First-principles data

In2GaP3 (Imm2), (100) surface, 4.0 Å film by HSE06@PBE -> theoretical band gap 2.43 eV
CuTa (R-3m), neutral Cu_Ta, 32-atom cell, Cu-rich growth conditions by PW91 (remark: doubtful: it includes the strain energy of another functional's geometry) -> defect formation energy 0.44 eV